Simulation summary

Crystal & System & Method & Remark & Result \\
\hline
vacant O site near the amorphous Al2O3/monolayer MoS2 interface & d = 3.7 Å from interface 1 into a-Al2O3, local coordination 3 × Al & HSE06+D3(BJ) & one site in one model; one charge is only metastable; not converged with the cell's size; this method missed its lab check & defect level (+1/0) above the valence band edge of monolayer MoS2 2.50 eV; adiabatic (+1/0) trap level below the monolayer MoS2 conduction band -0.38 eV; (+1/0) charge transition level above the a-Al2O3 VBM 3.20 eV; energy from the +1/0 transition level up to the amorphous Al2O3 CBM 2.23 eV \\
Mo_Si near the a-SiO2/monolayer MoS2 interface & d = 3.1 Å from interface 2 into a-SiO2, local coordination 4 × O & HSE06+D3(BJ) & one site in one model; one charge is only metastable; includes a wider rearrangement of the stack; the defect moves or rebonds away from this site; not converged with the cell's size; this method missed its lab check & defect level (0/-1) above the valence band edge of monolayer MoS2 2.89 eV; adiabatic (0/-1) trap level below the monolayer MoS2 conduction band -0.77 eV; (0/-1) charge transition level above the a-SiO2 VBM 5.65 eV; energy from the 0/-1 transition level up to the amorphous SiO2 CBM 1.82 eV \\